{"formula": "Hf(SO4)2", "sg": "Pnma", "xc": "r2SCAN+rVV10", "crystal density [g/cc]": 4.90, "E_compound − E_competing phases [meV atom⁻¹]": -129, "E_coh [eV atom⁻¹]": 5.35}
{"formula": "NiAg2F6", "sg": "P21/c", "case": "temperature: 300", "xc": "Boltzmann equation in r2SCAN", "remark": "without scattering by electrons or spins", "κ_l,avg (300 K, phonon BTE, r2SCAN) [W/(m·K)]": 1.91, "smallest principal value of the lattice thermal conductivity tensor at 300 K calculated with the r²SCAN functional [W/(m·K)]": 1.41, "r2SCAN anisotropy ratio (max/min) of the lattice thermal conductivity κ_L at 300 K": 1.63}